{"formula": "LiCl2 (100) surface", "sg": "P-1, #2", "case": "film 17.5 angstroms in thickness", "xc": "HISS", "E_vac − E_CBM [eV]": 3.59}
{"formula": "tetragonal AgTaO3 (100) surface", "case": "film 8.3 angstroms in thickness", "xc": "LDA", "E_vac − E_CBM [eV]": 4.60}
{"formula": "Ge2SnF8", "case": "neutral F-site vacancy (V_F) (site 1 of 3) in a sheet, supercell size: 33 atoms", "xc": "PBEsol", "remark": "doubtful", "E_vac − E_CBM [eV]": 5.15}
{"formula": "GeSi2O6 (010) surface", "sg": "C2/c, #15", "case": "film 11.1 angstroms in thickness", "xc": "HISS", "E_vac − E_CBM [eV]": 3.04}
{"formula": "Y2Se3 (001) surface", "sg": "Fddd, #70", "case": "film 6.0 angstroms in thickness", "xc": "PBEsol", "E_vac − E_CBM [eV]": 3.34}
{"formula": "Li2SrAsH (100) surface", "sg": "Cmcm, #63", "case": "film 8.4 angstroms in thickness", "xc": "PBEsol", "E_vac − E_CBM [eV]": 2.30}
{"formula": "BaSrSi", "sg": "Pnma", "case": "(100) surface, 4.2 Å film", "xc": "SG4", "E_vac − E_CBM [eV]": 1.89}
{"formula": "RbKBi2O4 (100) surface", "sg": "C2, #5", "case": "film 9.8 angstroms in thickness", "xc": "PBEsol", "E_vac − E_CBM [eV]": 3.09}